Computed values

Compound & System & Functional & Remark & Result \\
\hline
amorphous SiO$_{2}$ surface with an OH density of 4.1 nm⁻² & inhibitor layer of imidazole (bound by imidazole → imidazole*), 1.45 nm² cell & rev-vdW-DF2//r2SCAN+rVV10 & r2SCAN+rVV10 missed its lab check on layers' densities and losses; one patch of a glass that a learned potential made; the slab has a lower form; this layer may not form & reaction energy per additional molecule on increasing the coverage from 4.1 to 4.8 nm⁻² -0.73 eV; reaction energy per additional molecule on increasing the coverage from 4.8 to 5.5 nm⁻² 0.20 eV \\
amorphous HfO2 with 6.7 OH per nm² & inhibitor layer of pyridine (bound by pyridine → pyridine*), 1.19 nm² cell & r2SCAN+rVV10 & this method missed its lab check on layers' densities and losses; one patch of a glass that a learned potential made; this layer may not form & reaction energy per additional molecule on increasing the coverage from 0 to 0.8 nm⁻² -1.37 eV \\
bare Cu(111) surface & ordered monolayer of the phosphonic acid C11H25O3P (R-PO(OH)2 → RPO3H* + ½ H2, R = undecyl) & r2SCAN+rVV10 on rev-vdW-DF2 geometries & not checked against measurements; a small difference, which magnifies errors & reaction energy per additional molecule as coverage goes from 3.64 to 4.55 nm⁻² (negative if favourable) -2.3 eV; reaction energy per additional molecule as coverage goes from 4.55 to 5.21 nm⁻² (negative if favourable) -2.7 eV \\
bare Ru(0001) surface & ordered monolayer of the thiol C4H10S (R-SH → RS* + ½ H2, R = butyl) & BEEF-vdW on rev-vdW-DF2 geometries & not checked against measurements; a small difference, which magnifies errors & reaction energy per additional molecule as coverage goes from 3.97 to 4.54 nm⁻² (negative if favourable) -1.7 eV; reaction energy per additional molecule as coverage goes from 4.54 to 5.29 nm⁻² (negative if favourable) -2.5 eV \\
bare W(110) & inhibitor layer of methanesulfonic acid (bound by MeSO3H → CH3SO3* + ½ H2), 1.48 nm² cell & RPBE//r2SCAN+rVV10 & r2SCAN+rVV10 missed its lab check on layers' densities and losses & reaction energy per additional molecule on increasing the coverage from 4 to 4.7 nm⁻² -0.30 eV; reaction energy per additional molecule on increasing the coverage from 4.7 to 5.4 nm⁻² 0.24 eV; reaction energy per additional molecule on increasing the coverage from 5.4 to 6.1 nm⁻² 1.80 eV; reaction energy per additional molecule on increasing the coverage from 6.1 to 6.7 nm⁻² 3.97 eV \\
clean Mo(110) surface & inhibitor layer of pyrrole (bound by pyrrole → C4H4N* + ½ H2), 1.54 nm² cell & r2SCAN+rVV10 & this method missed its lab check on layers' densities and losses; the full layer is unfavourable at 200 °C and 100 Pa & reaction energy per additional molecule on increasing the coverage from 3.9 to 4.6 nm⁻² -0.16 eV; reaction energy per additional molecule on increasing the coverage from 4.6 to 5.2 nm⁻² 0.78 eV \\
Al$_{2}$O$_{3}$ (amorphous, bare surface) & inhibitor layer of aniline (bound by aniline → C6H6N* + H*), 1.11 nm² cell & rev-vdW-DF2//r2SCAN+rVV10 & r2SCAN+rVV10 missed its lab check on layers' densities and losses; one patch of a glass that a learned potential made & reaction energy per additional molecule on increasing the coverage from 0 to 0.9 nm⁻² -1.81 eV; reaction energy per additional molecule on increasing the coverage from 0.9 to 1.8 nm⁻² -1.20 eV; reaction energy per additional molecule on increasing the coverage from 1.8 to 2.7 nm⁻² -1.20 eV; reaction energy per additional molecule on increasing the coverage from 2.7 to 3.6 nm⁻² -0.64 eV \\
bare Cu2O(111) & ordered monolayer of the thiol C11H25NS (R-SH → RS* + H*, R = 11-aminoundecyl, H* on a surface anion) & r2SCAN+rVV10 on rev-vdW-DF2 geometries & not checked against measurements; a non-stoichiometric surface may be more stable; a small difference, which magnifies errors; at one density or more, the molecules pull a cation off the surface, and may etch it; at one density or more, includes a rearrangement of the surface & reaction energy per additional molecule as coverage goes from 3.23 to 4.84 nm⁻² (negative if favourable) -2.8 eV \\
clean anatase TiO$_{2}$(101) surface & ordered monolayer of the thiol C11H24S (R-SH → RS* + H*, R = undecyl, H* on a surface anion) & rev-vdW-DF2 & not checked against measurements; a small difference, which magnifies errors; at one density or more, protons moved, so the layer isn't quite the equation's product & reaction energy per additional molecule as coverage goes from 2.58 to 3.45 nm⁻² (negative if favourable) -1.2 eV; reaction energy per additional molecule as coverage goes from 3.45 to 5.17 nm⁻² (negative if favourable) -1.6 eV \\
amorphous WO$_{3}$ surface bearing 4.1 OH groups per square nanometer, a model of the native oxide on W metal & inhibitor layer of acetic acid (bound by AcOH + OH* → C2H3O2* + H2O), 1.46 nm² cell & ωB97M-V//r2SCAN+rVV10 & r2SCAN+rVV10 missed its lab check on layers' densities and losses; another form might fill its gaps; one patch of a glass that a learned potential made & reaction energy per additional molecule on increasing the coverage from 2.7 to 3.4 nm⁻² 0.25 eV; reaction energy per additional molecule on increasing the coverage from 3.4 to 4.1 nm⁻² 0.33 eV \\
uncoated TiN(100) substrate & ordered monolayer of the phosphonic acid C2H7O3P (R-PO(OH)2 → RPO3H* + ½ H2, R = ethyl) & optB88-vdW on rev-vdW-DF2 geometries & not checked against measurements; a small difference, which magnifies errors & reaction energy per additional molecule as coverage goes from 3.20 to 3.74 nm⁻² (negative if favourable) -2.9 eV; reaction energy per additional molecule as coverage goes from 3.74 to 4.48 nm⁻² (negative if favourable) -3.6 eV \\